Computed values

Ag2CdGeS4 (space group Pna21) was studied in r2SCAN, where its gap slope with pressure equals 40.0 meV/GPa, its calculated gap slope with log volume equals -2.33 eV, its calculated least direct gap slope with log volume equals -2.33 eV and its hydrostatic bulk modulus equals 58.3 GPa.

RbCr(SO4)2 (space group P-3) was studied in r2SCAN+U, where its gap slope with pressure equals 37.0 meV/GPa, its calculated gap slope with log volume equals -1.06 eV, its calculated least direct gap slope with log volume equals -0.99 eV, its log moment slope with log volume equals 0.01 and its hydrostatic bulk modulus equals 28.8 GPa.